First-principles data

HfZrO4 (Pc), Ta on Hf's site next to interstitial O, an ordered alloy, in its lowest form at each charge / r2SCAN (remark: not checked against measurements) / defect relaxation volume in charge state -2 at EF = E_VBM 6.2 Å3 / defect relaxation volume in charge state -2 at EF = E_CBM 2.0 Å3
P6_3mc GaN with a substitutional Cl_N concentration of 6.1×10²⁰ cm⁻³ (1.39% of N sites), periodic array of neutral dopants, at the undoped r2SCAN lattice, no spin-orbit coupling / TASK on r²SCAN geometries (remark: not checked against measurements) / zone-folding-corrected Fermi velocity ratio vF(doped)/vF(undoped band) 0.99 / Fermi-surface spectral weight of the unfolded band 91 % / contribution of chlorine orbitals to the band on the Fermi surface (FS) 0.3 % / host band weight on the substitution site before doping (at the Fermi surface) 0.9 %
SiH adsorbed on Si-terminated Mo3Si(110) precovered with 5.9 O per nm², 1.35 nm² cell / RPBE//rev-vdW-DF2 (remark: the same calculation in rev-vdW-DF2 missed its lab check on clean surfaces) / ΔEf [SiH4(g)/H2(g) reference] -0.18 eV
Al4Sb3As (P-43m), interstitial Cu, an ordered alloy, with the pure elements as reservoirs / HSE06 (remark: a lower state may be missing; not checked against measurements) / E_form (EF at midgap) 0.97 eV / equilibrium charge state for a mid-gap Fermi level 1 e / defect formation energy of the +1 charge state for EF at the valence band edge 0.26 eV / defect formation energy of the 0 charge state for EF at the valence band edge 1.52 eV
In-Ga-O in the amorphous phase (In:Ga at. ratio 1:5), O atom (bonded to 2 In and 1 Ga; 3.49 Å from the defect) at interstitial H (charge -1; as a hydroxyl; nearest metals Ga at 2.4 Å, In at 2.6 Å, Ga at 2.7 Å, Ga at 2.9 Å and Ga at 2.9 Å) / r2SCAN (remark: such values missed their lab check; a learned potential made the glass; metals trap two of the electrons, and in HSE06 such forms are almost never as stable as charge +1) / NQCC C_Q for ¹⁷O 3.67 MHz / asymmetry parameter of the nuclear quadrupole interaction 0.88
missing oxygen atom near the interface of o-HfO2(100) on a-Al2O3, 5.8 Å into the orthorhombic HfO2 from interface 2, at a site bonded to 3 Hf / HSE06 (remark: one site in one model) / net magnetic moment (spin only) in charge state +2 0.00 Bohr magnetons / shortest distance between Hf atoms on opposite sides of the vacancy, charge state +2 3.81 Å
germanium, C–O complex (C_Ge–O_i), at the measured lattice, charge 0, Cs symmetry, local vibrational mode: the highest of 5, an asymmetric Ge-O-Ge stretch / r2SCAN / fraction of the mode's kinetic energy localized on the defect's O atom 0.91 / fraction of the mode's kinetic energy on a Ge atom 1.76 Å from the defect's O atom 0.05 / fraction of the mode's kinetic energy on a Ge atom 1.79 Å from the defect's O atom 0.03 / angular deviation from ⟨111⟩ of the motion of the oxygen atom in the defect 4 °
A-lanthanum oxide, Si–Sr complex (SiLa–SrLa), charge +1, spin 1/2, about C1 symmetry, nucleus: Sr with 6 O at 2.40 to 2.78 Å, part of the defect, 5.51 Å from the atom with the most spin / DD-PBE0 on HSE06 geometries (remark: a lower, rearranged state exists; the isotropic part lacks core polarization) / ⁸⁷Sr Fermi contact constant a 0.07 MHz / axial hyperfine constant b(⁸⁷Sr) (with A∥ = a + 2b) -0.04 MHz
Ga-Zn-O in the amorphous phase (Ga:Zn at. ratio 5:1), Zn atom (bonded to 4 O at 1.89 to 2.02 Å), defect-free, quenched sample 5 / r2SCAN (remark: such values missed their lab check; a learned potential made the glass) / ⁶⁷Zn NQCC (C_Q) 18.0 MHz / asymmetry parameter of the nuclear quadrupole interaction 0.70
copper (Fm-3m, No. 225), Co_Cu-C_i pair, 108-site supercell, 4.03 Å apart, sharing 1 host neighbour, C beside 6 Cu / RPBE on rescaled r²SCAN geometries (remark: not checked against measurements) / binding energy Eb (positive values indicate an attractive interaction) 0.022 eV
CCHCHC adsorbed on the Ir(111) surface precovered with 3.9 × 10^14 N atoms/cm², 1.03 nm² cell / rev-vdW-DF2 / shortest C–Ir bond length between adsorbate and surface 2.00 Å / largest C-C bond length inside the adsorbate 1.48 Å / internal C-H bond length of the adsorbate 1.09 Å
cyclo[CCHCHCHCHCH] adsorbed on Si-terminated tetragonal WSi2(112) precovered with 14.5 Si per nm², 1.24 nm² cell / rev-vdW-DF2 (remark: the surface itself rearranges; the layer rearranges into a lower form than its reference; the search may have missed a lower arrangement of the layer) / shortest C–Si bond length between adsorbate and surface 1.88 Å / largest C-C bond length inside the adsorbate 1.41 Å
reaction Ru(dmbd)(CO)3* → Ru(CH3C(CH2)C(CH2)CH2)(CO)3* + H* on Al-terminated RuAl(100) precovered with 22.3 Ru per nm², 1.61 nm² cell, dmbd: 2,3-dimethylbutadiene / harmonic transition-state theory on rev-vdW-DF2 (remark: this method missed its lab check on clean surfaces' barriers; an adsorbed state may be short-lived; it may split as it lands; the search may have missed a lower arrangement of the layer; may be too fast, as any rise to the separated fragments isn't counted) / log10(kf/s⁻¹) at 200 °C 11.3 / log10(kf/s⁻¹) at 300 °C 11.6 / log10(kf/s⁻¹) at 400 °C 11.8
layered hexagonal (held flat) ZnO with Zr on 2.08% of the cation sites and compensating vacancies on 2.08% of the cation sites, stress-free, one quasi-random Zn46ZrO48 cell / PBEsol (remark: not checked against measurements) / lattice parameter a 3.417 Å / c-axis lattice constant 4.491 Å
amorphous SiO2 surface with OH at an areal density of 4.1 nm⁻², C atom (in C10H31N5Ta; bonded to 3 H and N; one of 10 alike) of reacted Ta(NMe2)5 (turned into C10H31N5Ta (with H from the slab, on O)), coverage 0.69 per nm² / r²SCAN ΔSCF on r²SCAN+rVV10 geometries (remark: not checked against measurements; one small patch, and a learned potential made the glass; the surface is metastable, as it has a lower form; other products may be lower) / ΔEB(C 1s) relative to C bonded to 3 H and N in the free Ta(NMe2)5 molecule -0.02 eV
Si(OH)2F-GeH3 + HO2⁻ reaction in aqueous solution (Si–Ge bond oxidation, SiGe cluster model), 3 further explicit waters, etchant at 1 mol/L, multistep oxidation / B3LYP-D4/C-PCM (remark: this method missed its lab check; the vibrations don't confirm a saddle; ωB97M-V's barriers for Ge and SiGe are far above those from measured etch rates) / rise in G at 25 °C evaluated between the same two points as the ωB97M-V barrier 36.4 kJ mol⁻¹
adsorbed Rh(CH2CHCH2)3 on Rh(111) / rev-vdW-DF2 / ΔZPE of adsorption -0.15 eV / adsorbate net charge from Bader charge analysis 0.12 e / ΔΦ upon adsorption (1 adsorbate per 1.57 nm²) -1.12 eV
parallel bilayer of H-WTe2 on ZrS2 sliding from AbC AbA to AbC BcB stacking, sites lettered from the bottom, anions in capitals, strained to a common lattice / optB86b-vdW (remark: not checked against measurements; rough, as the gap is nearly or fully closed) / change in the electrostatic potential step (top vacuum minus bottom vacuum) -66.8 mV / magnitude of ΔP_2D/2 on switching (out-of-plane dipole per unit area) 0.296 pC/m
molybdenum disilicide (I4/mmm, No. 139), vacancy-mediated migration of Ca, on Si's site, paired with a vacancy of Si / r2SCAN / Q_Bader(Ca), lowest-energy state 1.11 e / Ca magnetic moment in the lowest-energy configuration 0 Bohr magnetons / relaxation volume in the lowest-energy state 7.5 Å3 / d_min(Ca-Mo) in the lowest-energy configuration 2.50 Å / d_min(Ca-Si) in the lowest-energy configuration 2.68 Å
Si40C44H60 model of a-SiC:H at 42 at% H, reaction Si-CH3 + H2S → Si-SH + CH4 of one molecule with one Si-CH3 bond, at one 1.86 Å bond picked as typical, with the attacked Si bonded to 4 C, and the leaving C to 3 H and 1 Si at angles of 107°, 113° and 114° to the bond / r²SCAN+rVV10 (remark: barely checked against measurements; the glass is a bond-switching model; probably about 0.2 eV too low, to judge by coupled cluster on molecules; the highest of 2 saddles) / TS energy (relative to the isolated molecule and bare glass) 2.60 eV / E_act with respect to the molecule's most favorable state next to the bond 2.58 eV
zirconium diboride (P6/mmm, No. 191), interstitial vanadium atom / r2SCAN (remark: not checked against measurements; may not be converged with the cell's size) / dissolution energy of V, referenced to bulk V 9.97 eV
reaction HCl* → Cl* + H* on Si-terminated IrSi(011) (axes b < a < c) precovered with 12.7 F per nm², 1.57 nm² cell / optB88-vdW//rev-vdW-DF2 (remark: the same calculation in rev-vdW-DF2 missed its lab check on clean surfaces' barriers; the layer has a lower arrangement that the search missed; the surface itself rearranges; counts from the reactant's rearranged layer; the search may have missed a lower arrangement of the layer; may include a further rebuilding of the surface; the layer is metastable; only an estimate, as no saddle converged) / ΔEa,app (covered − clean), with gas-phase reference states 0.25 eV
second transition state in the aqueous cleavage of the Si-O bond of Si(OH)3-OAl(OH)2(H2O) (a cluster model of a silicate of Al) by water (helped by H3PO4), 3 further explicit waters, etchant at 1 mol/L, associative path; at this point: H transfer / ωB97M-V/SMD//B3LYP-D4 / Si-O Wiberg bond order (bond to the leaving group) 0.40 / net atomic charge of the leaving O from IAO population analysis -0.86 e
Si (Fd-3m), Cu on Si's site at the 30° Shockley partial, Burgers vector 1/6⟨112⟩, line along ⟨110⟩, glide plane (111), core structure: glide set, with its core atoms paired along the line, one defect per 15.4 Å of line / HSE06 on r²SCAN geometries (remark: the same calculation in r2SCAN missed its lab check) / dislocation binding energy of the defect with charge -1, positive if attractive 1.47 eV / dislocation binding energy of the defect with charge 0, positive if attractive 1.40 eV
monoclinic (P21/c) Hf0.5Zr0.5O2 with La on 12.5% of the cation sites and compensating vacancies on 3.12% of the O sites, clamped to the polar phase's (001) plane at 0% biaxial strain, in its own lowest orientation, one quasi-random Hf14Zr14La4O62 cell / HSE06 on r²SCAN+rVV10 geometries (remark: not checked against measurements) / highest occupied state relative to that of the polar Pca2_1 film (anion alignment) -0.02 eV / ΔE_CBM vs polar Pca21 film (anion alignment) -0.13 eV
monoclinic ZrO2 (P21/c), Mo on Zr's site, charge 0, spin 1, about C1 symmetry, nucleus: Mo with 7 O at 2.02 to 2.21 Å, part of the defect and with the most spin / r²SCAN on HSE06 geometries (remark: not checked against measurements) / eQV_zz/h for ⁹⁵Mo -3.82 MHz
HfO2 film on the Si(001) substrate, O atom (bonded to 1 Si at 1.64 Å and 1 Hf at 2.02 Å with an angle of 140°; 4.0 Å from the defect's centre; 0.8 Å into the amorphous HfO2 from the interface) at a Si dangling bond (backed by three Si) with N in place of the Si (charge 0; 1.2 Å into the Si from the interface) in a stack / HSE06 ΔSCF (remark: atoms' shifts narrowly missed their lab check; one small model of the interface) / defect-induced shift in the O 1s binding energy of the same atom -0.49 eV
non-crystalline Al2O3 layer over a non-crystalline SiO2 underlayer, O atom (bonded to 3 Si at 1.76 to 1.78 Å; 4.3 Å from the defect's centre; 3.0 Å into the amorphous SiO2 from the interface) at an O vacancy (charge +2; 4.8 Å into the amorphous SiO2 from the interface) in a stack / HSE06 (remark: one small model of the interface; atoms move off their sites) / ground-state intrinsic atomic orbital charge q_IAO of O -0.85 e
zinc-blende SiGe, Ga–H complex (Ga_Si–H_i), an ordered alloy, charge -1, spin 1/2, about Cs symmetry / PBEsol on HSE06 geometries (remark: this charge is never the stable one; probably depends on the cell's size) / summed spin population Σρ(Ga) 0.01 electrons / summed spin population Σρ(Ge) 0.36 electrons / summed spin population Σρ(H) 0.04 electrons / summed spin population Σρ(Si) 0.60 electrons
In-Ga-O in the amorphous phase (In:Ga at. ratio 1:1), O atom (bonded to 2 In and 2 Ga; 3.05 Å from the defect) at an O vacancy (charge 0; the missing O was bonded to 3 Ga; nearest metals Ga at 1.5 Å, Ga at 1.6 Å, Ga at 2.4 Å, In at 3.4 Å and Ga at 3.4 Å) / r2SCAN (remark: such values missed their lab check; a learned potential made the glass) / NQCC C_Q for ¹⁷O 2.99 MHz / asymmetry parameter of the nuclear quadrupole interaction 0.44
wurtzite GaN with Zn on 8.33% of the cation sites and Zr on 8.33% of the cation sites, (0001) film at +2% biaxial strain, one quasi-random Ga40Zn4Zr4N48 cell / LDA (remark: the same calculation in HSE06 missed its lab check) / theoretical VBM–CBM gap (counting any defect levels) 1.64 eV
titanium (P63/mmc, No. 194), freestanding 1.03-nm-diameter nanowire oriented along the [2-1-10] direction, 14 atoms per repeat / PBEsol on rescaled r²SCAN geometries (remark: a lower magnetic state may have been missed) / highest atom-resolved magnetic moment 0.72 Bohr magnetons / minimum local magnetic moment (negative if antiparallel to the largest) -0.34 Bohr magnetons / summed site magnetic moments Σm_i per 14-atom cell 2.79 Bohr magnetons